Calculated properties

compound & symmetry & case & theory & density of states within about 0.2 eV of the Fermi level [states/eV per atom] \\
\hline
Hf3 N4 Ti1 & Pm$\bar{3}$m, No. 221 & -1.2% uniaxial strain along [111] & WC & 0.357 \\